Q: What does DFT (LDA) give for Al2CO (No. 122)?
A: The mean electron effective mass is 0.37 electron masses.

Task: estimate the DFT-PBEsol result for CsSnCl3 (No. 62).
Answer: mean electron effective mass 0.84 electron masses

Q: What does DFT-PBEsol give for CaZn2O3 (No. 157)?
A: The mean electron effective mass is 0.24 electron masses.

Q: What does DFT (LDA) give for ordered CdSi0.5Ge0.5P2 (No. 82) (remark: doubtful)?
A: The mean electron effective mass is 0.23 electron masses.

Q: What does rVV10 give for La2H2ClI3 (No. 156)?
A: The mean electron effective mass is 1.30 electron masses.

Q: What does AM05 give for Mg7S2Se3Te2 (No. 160)?
A: The mean electron effective mass is 0.21 electron masses.

Task: estimate the DFT-PBEsol result for ordered Mg0.5Zn0.5BeSe0.5S1.5 (No. 8).
Answer: mean electron effective mass 0.42 electron masses

Task: estimate the DFT-PBEsol result for ordered MgS0.6Se0.4 (No. 8).
Answer: mean electron effective mass 0.22 electron masses

Q: What does DFT-r2SCAN give for Be2Zn3S4Se (No. 119)?
A: The mean electron effective mass is 0.47 electron masses.

Task: estimate the r2SCAN+rVV10 result for CrAlSe3 (No. 36).
Answer: mean electron effective mass 0.78 electron masses

Q: What does DFT-r2SCAN give for Al5NP3As (No. 160)?
A: The mean electron effective mass is 0.23 electron masses.

Task: estimate the AK13 result for Al2S2Se (No. 109).
Answer: mean electron effective mass 0.54 electron masses

Q: What does DFT-PBEsol give for AgHg2BS4 (No. 31)?
A: The mean electron effective mass is 0.10 electron masses.

Task: estimate the DFT-PBEsol result for ordered Al0.5Ga0.5SiO3 (No. 157) (remark: doubtful).
Answer: mean electron effective mass 0.41 electron masses

Task: estimate the TASK result for Ba2ScAgO4 (No. 123).
Answer: mean electron effective mass 1.62 electron masses

Task: estimate the DFT-r2SCAN result for Cs2SeF2BrCl3 (No. 42).
Answer: mean electron effective mass 0.84 electron masses

Task: estimate the DFT-HSE06 result for Al2NP (No. 115).
Answer: mean electron effective mass 0.33 electron masses

Q: What does HSE06+D3(BJ) give for In2Si4O11 (No. 2)?
A: The mean electron effective mass is 0.60 electron masses.

Task: estimate the DFT (LDA) result for GeHfO3 (No. 11).
Answer: mean electron effective mass 0.80 electron masses

Task: estimate the DFT-r2SCAN result for Pb3Sn2CdTe6 (No. 12) (remark: doubtful: the gap is so narrow that the bands may be inverted).
Answer: mean electron effective mass 0.17 electron masses

Q: What does MVS give for NaHBrI (No. 6)?
A: The mean electron effective mass is 0.38 electron masses.

Q: What does HLE17 give for Pb3GeSn2S2Se4 (Amm2)?
A: The mean electron effective mass is 0.37 electron masses.

Task: estimate the GAM result for RbNaSe (P4/nmm).
Answer: mean electron effective mass 0.23 electron masses

Q: What does DFT-PBEsol give for Zr4Ni4AlGaSb2 (I-4) (remark: doubtful)?
A: The mean electron effective mass is 0.59 electron masses.